LaPt₂Al₂B in P4/mmm was studied in r2SCAN meta-GGA, where its E_f equals -0.7 eV atom⁻¹.

Within HSE06 hybrid DFT, Pd₃Pt₃Ag₂ in P2/m is found to have an E_f of 0.0 eV atom⁻¹.

LaTi₂Zn in P4/mmm was studied in AM05, where its E_f equals 0.1 eV atom⁻¹.

VPd₅ in Cmmm was studied in LAK (remark: doubtful: it includes the strain energy of another functional's geometry), where its E_f equals -0.1 eV atom⁻¹.

Within BLYP, Ag₂CdGeSe₂Te₂ in C2 is found to have an E_f of -0.3 eV atom⁻¹.

Na₂InBiI₆ in R3 was studied in PET-OMAD-S (machine-learned potential), where its E_f equals -0.9 eV atom⁻¹.

NbV3O10 in P1 was studied in DFT-LDA (remark: doubtful: it includes the strain energy of another functional's geometry), where its E_f equals -2.6 eV atom⁻¹.

Zn₃C in R-3m was studied in BEEF-vdW, where its E_f equals 0.7 eV atom⁻¹.